{"formula": "Mn₄CoAl₅", "sg": "P4/mmm, tetragonal", "case": "(110) facet, 5.8 Å thick film", "xc": "DFT (r2SCAN)", "near-Fermi-level density of states (DOS, window half-width ≈ 0.2 eV) [states/eV per atom]": 0.521, "near-EF spin polarization [%]": -51.53, "largest on-site spin moment [μ_B]": 3.840}
{"formula": "La₄Bi₂AsN₂", "sg": "C2/m, monoclinic", "xc": "hybrid DFT (HSE06)", "remark": "doubtful", "near-Fermi-level density of states (DOS, window half-width ≈ 0.2 eV) [states/eV per atom]": 0.212}
{"formula": "GdPdBi", "case": "slab cut parallel to the (110) plane, ≈12 Å thick, Gd → La substitution at the outermost Gd sites", "xc": "DFT-PBEsol", "near-Fermi-level density of states (DOS, window half-width ≈ 0.2 eV) [states/eV per atom]": 0.162, "near-EF spin polarization [%]": 3.19, "largest on-site spin moment [μ_B]": 6.945}
{"formula": "Ta₂WCu", "sg": "P4/mmm, tetragonal", "xc": "OFR2", "near-Fermi-level density of states (DOS, window half-width ≈ 0.2 eV) [states/eV per atom]": 0.877, "average Fermi velocity [10⁵ m/s]": 3.070}
{"formula": "Ti₂Ni₂Sn", "sg": "P4₂/mnm, tetragonal", "case": "(100) facet, 6.7 Å thick film", "xc": "HISS", "near-Fermi-level density of states (DOS, window half-width ≈ 0.2 eV) [states/eV per atom]": 0.474}
{"formula": "SrAuIn", "sg": "Pnma, orthorhombic", "case": "(100) facet, 11.5 Å thick film", "xc": "HSE12s", "near-Fermi-level density of states (DOS, window half-width ≈ 0.2 eV) [states/eV per atom]": 0.563}
{"formula": "Fe2PtAu", "case": "(110) film, about 8 Å thick", "xc": "DFT (LDA)", "near-Fermi-level density of states (DOS, window half-width ≈ 0.2 eV) [states/eV per atom]": 0.947, "near-EF spin polarization [%]": -52.25, "largest on-site spin moment [μ_B]": 2.937}
{"formula": "AgAu₃Sn", "sg": "C2/c, monoclinic", "case": "(001) facet, 9.7 Å thick film", "xc": "DFT (r2SCAN)", "remark": "doubtful: the cells may differ in a second way, such as a distortion that only some of them made, so their differences needn't come from the stated change", "near-Fermi-level density of states (DOS, window half-width ≈ 0.2 eV) [states/eV per atom]": 0.281}